{"formula": "Ag2Cr3SbS8", "sg": "R-3m", "xc": "r²SCAN", "root-mean-square displacement of Ag along one axis at 0 K [Å]": 0.046, "root-mean-square displacement of Cr along one axis at 0 K [Å]": 0.042, "root-mean-square displacement of Sb along one axis at 0 K [Å]": 0.036, "root-mean-square displacement of S along one axis at 0 K [Å]": 0.049}
{"formula": "CuAuS", "sg": "Cmcm", "xc": "r²SCAN", "root-mean-square displacement of Cu along one axis at 0 K [Å]": 0.056, "root-mean-square displacement of Au along one axis at 0 K [Å]": 0.041, "root-mean-square displacement of S along one axis at 0 K [Å]": 0.053}
{"formula": "zinc germanium arsenide", "sg": "P-4m2", "xc": "r²SCAN", "root-mean-square displacement of Zn along one axis at 0 K [Å]": 0.047, "root-mean-square displacement of Ge along one axis at 0 K [Å]": 0.041, "root-mean-square displacement of As along one axis at 0 K [Å]": 0.041}
{"formula": "Sb2Si3O9", "sg": "P63/m", "xc": "r²SCAN+rVV10", "root-mean-square displacement of Sb along one axis at 0 K [Å]": 0.035, "root-mean-square displacement of Si along one axis at 0 K [Å]": 0.042, "root-mean-square displacement of O along one axis at 0 K [Å]": 0.061}